Crystal, Space group, Case, Method, Remark, Result
W5Mo4, "C2/m, monoclinic", "(1 0 0) surface, 18.9 Å film", HISS, -, calculated band gap Eg 0.00 eV
FeNi4Al, "C2/m, monoclinic", -, MACE-MPA-0 (machine-learned potential), -, volume per atom 11.5 Å^3/atom
Mg3Y3PdAuCu, "P3, trigonal", "V_Y⁰ defect, 27-atom cell, from the pure elements", PET-OMat-S (machine-learned potential), -, energy of formation 2.25 eV
ordered Zr0.5Ti0.5CoNi6, "I4/mmm, tetragonal", -, EAM (force field), -, compression modulus 165 GPa
Ti2Co2Pd, P4/mbm, "(101) surface, 9.3 Å film", DFT-HSE06, -, calculated band gap Eg 0.00 eV
B2PAs, I-42d, "(110) surface, 6.6 Å film", PBEsol+D3(BJ), -, ionisation energy 5.39 eV
SrPS4, "P-1, triclinic", -, DFT-HSE06, -, formation enthalpy -1.00 eV atom⁻¹
BaYBSe4, "P21/m, monoclinic", "La_Ba defect, 1 in 8", MACE-MPA-0 (machine-learned potential), -, ΔE_sub 0.42 eV
B2 TiCo, "Pm-3m, cubic", "Ag_Ti defect, 25% Ag", DFT-r2SCAN, doubtful, "a 2.985 angstrom; ⟨dNN⟩ (dopant site, 8-fold coordination) 2.585 angstrom; volumetric strain based on volume per atom -0.357 %"
NiTi2O5, "Cmcm, orthorhombic", "(0 0 1) surface, 9.8 Å film", HISS, -, electron affinity 2.76 eV
PtSSe, "Cm, monoclinic", -, rVV10, -, D(E) averaged from about 0.4 eV below to about 0.4 eV above EF 0.217 states/eV per atom
Ba2SrMg, "P4/mmm, tetragonal", "(1 1 0) surface, 15.3 Å film", DFT-PBEsol, -, surface energy per unit area 0.41 J/m²